Calculated properties

crystal & space group & system & method & remark & result \\
\hline
F⁻-induced cleavage of the Si-C bond of SiF$_3$-CF$_3$ in water (cluster model of an as-deposited or plasma-treated low-k film) & - & 3 additional explicit water molecules, 1 M etchant, associative mechanism & r2SCAN-D4/SMD//B3LYP-D4 & this method missed its lab check & free energy of intermediate 1 (adduct) at 25 °C with respect to the separated reactants -84.2 kJ mol⁻¹; free energy of the second transition state (formation of the Si–O bond) relative to the isolated reactants at 25 °C -72.0 kJ mol⁻¹; ΔG(separated reactants → adduct Int2) at 25 °C -99.8 kJ mol⁻¹; third-transition-state Gibbs energy measured from the separated reactants, for breaking of the Si-C bond and transfer of H, 25 °C 13.8 kJ mol⁻¹; relative Gibbs energy of the post-reaction complex (25 °C, separated reactants as zero) -179.4 kJ mol⁻¹ \\
a Ga vacancy near the interface of Al2O3 on Ga-terminated GaAs(001) & - & 6.1 Å into the GaAs from interface 1, the upper cation-terminated (001) face of GaAs against Al2O3, at a site bonded to 4 As & HISS & one site in one model; not converged with the cell's size; a broken-symmetry spin state; the same calculation in HSE06 missed its lab check & U_eff (q = -2) 0.47 eV \\
a-InGaZnO$_4$ (6.9 OH/nm²) & - & band of the O-H stretch of hydrogen-bonded OH bonded to Ga (one mode per cell) at the reacting site after the step O-H* + Si(OEt)4 → O-Si(OEt)3* + EtOH, in-plane cell area of 1.2 nm² & PBEsol & one small patch, and a learned potential made the glass; the product may have lower forms & ⟨d⟩ of the stretching bonds 0.988 Å \\
an adatom of Ti on free-standing monolayer TiS3 & - & - & HSE06 & - & maximum stable charge state 1 e; stable charge state, min. 0.00 e \\
YAG (Y3Al5O12) & Ia-3d & Ir on Al's site, on the 16a site with 6 O neighbours at a mean 1.92 Å & DD-RSH-CAM & - & full width at half maximum of the emission band at room temperature for electron capture at charge +1 0.74 eV \\
reaction Ir(EtCp)(chd)* → Ir(cyclo[CH2CHCHCHCHCH])(EtCp)* + H* on Ir(111) precovered with 1.2 (EtCp) per nm² & - & 1.61 nm² cell, chd: 1,3-cyclohexadiene & rev-vdW-DF2 & - & stretched C-H bond length in the TS geometry (bond breaking) 1.71 Å; magnitude of the TS imaginary frequency with the slab atoms held fixed 437 1/cm; net QTAIM charge on the adsorbate in the transition state 0.42 e; ΔZPE‡ (forward) -0.06 eV \\
Al(N(CH3)2)3 adsorbed on Al-terminated θ-CuAl2(001) precovered with 2.2 acac per nm² & - & 1.83 nm² cell, acac: acetylacetonate & r2SCAN+rVV10//rev-vdW-DF2 & the same calculation in rev-vdW-DF2 missed its lab check on clean surfaces; the surface itself rearranges; the layer rearranges into a higher form than its reference, and a lower one may exist; the layer has a lower arrangement that the search missed & E$_{ads}$ (negative if bound) -1.63 eV; change in adsorbate binding energy from the clean surface (positive = weakened, negative = strengthened) 1.29 eV \\
gallium zinc oxide (amorphous, 1 Ga per 2 Zn) & - & Zn atom (with a share of the trapped electrons; neighbours O at 1.96, 2.06 and 2.15 Å; nearest metal Ga at 2.43 Å; 6.21 Å from the defect) at interstitial H (charge -1; as a hydroxyl; nearest metals Ga at 2.3 Å, Zn at 2.4 Å, Zn at 2.6 Å, Zn at 2.7 Å and Zn at 3.0 Å) & r²SCAN & such values missed their lab check; a learned potential made the glass; metals trap two of the electrons, and in HSE06 such forms are almost never as stable as charge +1; includes a lasting rearrangement of the glass & ⁶⁷Zn C_Q 25.9 MHz; asymmetry η$_Q$ of the quadrupole coupling tensor 0.49 \\
β-Si$_3$N$_4$(10$\bar{1}$0) (NH$_2$: 4.5 nm⁻², NH: 4.5 nm⁻²) & - & etch step (*N)3SiF + HCl(g) → (*N)2SiClF + *NH (HCl breaking the Si-N back bond), simulation cell of 1.32 nm² & RPBE//r2SCAN+rVV10 & not checked against measurements & product energy relative to the separated reactants 0.94 eV; ΔE$_r$ for the best of the sites examined (separated reactants to product) 0.70 eV \\
α-quartz SiO$_2$ & - & boron dopant on a silicon site paired with a magnesium dopant on a silicon site, global-minimum configuration found for each charge state & HSE06 & the supercell may bias an open shell's anisotropy; not checked against measurements & minimum principal component of the elastic dipole tensor for q = 0 (positive = expansive) -8.0 eV; intermediate principal elastic dipole component, charge 0 (sign convention: positive = expansive) -0.4 eV; maximum eigenvalue of the elastic dipole tensor P$_{ij}$ for q = 0 (positive = expansive) 7.5 eV \\
gas-phase abstraction from B(CH$_3$)$_3$ by CF$_3$ to form B(CH$_2$)(CH$_3$)$_2$ and CHF$_3$ & - & - & transition-state theory with Eckart tunneling on ωB97M-V//ωB97X-D3(BJ) & - & log10 of the per-collision reaction probability at 100 °C in the high-pressure limit -7.6; log10 of the per-collision reaction probability at 200 °C in the high-pressure limit -7.1; log10 of the per-collision reaction probability at 300 °C in the high-pressure limit -6.7; log10 of the per-collision reaction probability at 400 °C in the high-pressure limit -6.3 \\
an N dangling bond (backed by two Si and one Ga) with added F near the interface of Si3N4 on the polar faces of GaN & - & 1.1 Å into the amorphous Si3N4 from interface 1, the Ga face, (0001), of GaN against Si3N4 & HSE06 & one site in one model; one charge is only metastable; the glass itself may hold the carrier; a lower structure may be missing; a nearby site is lower; a lower state of another sort isn't counted; the defect moves or rebonds away from this site; the carrier is trapped on other atoms nearby; this method missed its lab check & energy of the +1/0 transition level relative to the valence-band edge of GaN 0.22 eV \\
ordered Ga$_{0.75}$Al$_{0.25}$P & No. 215 & zirconium dopant on an aluminum site, ordered alloy & DD-RSH-CAM & - & shortest Zr–P separation, defect charge +1 2.51 Å; magnitude of the Zr displacement from its lattice site for defect charge +1 0.02 Å; shortest Zr–P separation, defect charge 0 2.51 Å; magnitude of the Zr displacement from its lattice site for defect charge 0 0.02 Å; shortest Zr–P separation, defect charge -1 2.51 Å; magnitude of the Zr displacement from its lattice site for defect charge -1 0.02 Å \\
amorphous multicomponent oxide with In, Ga and Zn cations in a mole ratio of 1:4:1 & - & O atom (bonded to 3 Ga and 1 Zn at 1.95 to 2.02 Å), defect-free, melt-quenched sample 6 & LAK on r2SCAN geometries & such values missed their lab check; a learned potential made the glass & ¹⁷O QCC (C_Q) -1.87 MHz \\
W-for-Co substitution at the Σ11 (113)[1$\bar{1}$0] symmetric tilt grain boundary in cubic fluorite-type CoSi$_2$ & - & solute coverage of one atom per 0.94 nm² & r²SCAN & not checked against measurements; the fracture surfaces are metastable; the host has moments that may be an artifact & free-surface segregation energy from its most stable form, off the lattice sites beside an empty Co site, in bulk CoSi2 (negative if bound) (solute left where the cleavage finds it) -1.20 eV \\
AlI3 adsorbed on Al/Sc-terminated Al3Sc(111) precovered with 16.4 Al per nm² & - & 1.16 nm² cell & r2SCAN+rVV10//rev-vdW-DF2 & the same calculation in rev-vdW-DF2 missed its lab check on clean surfaces; the surface itself rearranges; the layer rearranges into a lower form than its reference; an adsorbed state may be short-lived & E$_{ads}$ (negative if bound) -2.25 eV; change in adsorbate binding energy from the clean surface (positive = weakened, negative = strengthened) 0.28 eV \\
reaction CH3OH* → CH3* + OH* on Ru(0001) precovered with 3.1 Me-amd per nm² & - & 1.59 nm² cell, Me-amd: N,N'-dimethylacetamidinate & harmonic transition-state theory on RPBE//rev-vdW-DF2 & the barrier may be too low, as DFT didn't follow the whole path & log₁₀(k_−1/s⁻¹), reverse step, per site with θ = 1 for each reacting adsorbate, T = 300 °C 0.0; log10 of the reactive uptake coefficient at 300 °C, excluding site blocking by the layer -22.9 \\
CH2C(CH2)NCH adsorbed on Ni/Si-terminated NiSi(010) (axes b < a < c) & - & - & rev-vdW-DF2 & this method missed its lab check & E$_{form}$ (ref. CH$_4$(g), NH$_3$(g), H$_2$(g)) 3.62 eV \\
wurtzite AlN & No. 186 & calcium dopant on an aluminum site paired with an yttrium dopant on an aluminum site, charge +1, spin 1, about Cs symmetry, nucleus: N with 3 Al at 1.90 to 1.95 Å and 1 Ca at 2.21 Å, with the most spin, mean of 2 alike & HSE06 & - & isotropic part of the nitrogen-14 hyperfine tensor 12.0 MHz; dipolar hyperfine coupling T of ¹⁴N (A∥ = A$_{iso}$ + 2T) 17.9 MHz; quadrupolar coupling constant C$_Q$ for nitrogen-14 5.13 MHz; asymmetry of the EFG tensor 0.03; net spin within the atom's Voronoi cell 0.754 electrons; s-orbital spin population in the atom's PAW sphere 0.018 electrons \\
α-Al$_2$O$_3$(0001) (hydroxylated, bridging OH: 15.3 nm⁻²) & - & band of the antisymmetric Hf-O stretch of O bonded to two Al and Hf (mixed with the Al-O stretch of O bonded to two Al and Hf; one mode per cell) at the reacting site after the step O-H* + O-Hf(OH)3* → (O)2Hf(OH)2* + H2O (earlier: HfCl4 binds at O-H and loses Cl as HCl, then H2O replaces the grafted group's Cl with OH, releasing HCl (three times)), in-plane cell area of 1.4 nm² & PBEsol & not checked against measurements; the product may have lower forms; less sure, as it couples to atoms that were held & infrared intensity per cell for polarization perpendicular to the surface 26 km/mol \\
V$_2$N & No. 162 & sodium diffusion by exchange with a vacancy, replacing vanadium, with a vanadium-site vacancy as its partner & r²SCAN & - & q$_{Bader}$(Na) at the transition state 0.77 e; transition-state sodium magnetic moment 0 Bohr magnetons; saddle-point relaxation volume 2.4 Å3; minimum Na-N distance at the transition state 2.10 Å \\
reaction Zr(CH3O)(MeCp)2(CH2)* → Zr(CH3O)(MeCp)2* + CH2* on Si-terminated ZrSi2(021) (axes c < a < b) & - & - & optB88-vdW//rev-vdW-DF2 & the same calculation in rev-vdW-DF2 missed its lab check & activation energy (E$_a$) relative to the adsorbed reactant state 0.70 eV \\
additional manganese atom in the amorphous InGaZnO$_4$ matrix & - & in the +3 charge state, mean over the most stable site of each cell & r²SCAN & this method missed its lab check; a learned potential made the glass & nearest-neighbour distance from Mn 1.87 Å \\
tetragonal (P42/nmc) Hf0.5Zr0.5O2 with Al on 3.12% of the cation sites and H on 1.56% of the anion sites & - & stress-free, one quasi-random Zr16Hf15AlO63H cell & r²SCAN & the same calculation in r2SCAN+rVV10 missed its lab check & total energy difference with respect to the polar Pca2_1 polymorph 39.7 meV per formula unit \\